Computed values

Compound, Symmetry, System, Theory, Lowest optical phonon at the zone centre (negative if imaginary) [cm⁻¹]
InAlPAs, R3m, -0.5% biaxial strain in the (0001) plane, LDA, 67.87